crystal, case, functional, remark, core-level I 3d5/2 binding-energy shift (relative to I bonded to Ti in gaseous titanium tetraiodide) [eV], initial-state part of the I 3d5/2 shift (relative to I bonded to Ti in gaseous titanium tetraiodide) [eV], final-state (screening) part of the I 3d5/2 shift (relative to I bonded to Ti in gaseous titanium tetraiodide) [eV]
amorphous HfO2 with 6.7 OH per nm², "I atom (bonded to Ti; accepting 2 H bonds from O; one of 3 alike) of intact adsorbed TiI4, coverage 0.84 per nm²", r²SCAN ΔSCF on r²SCAN+rVV10 geometries, "not checked against measurements; one small patch, and a learned potential made the glass", -2.59, -1.67, -0.92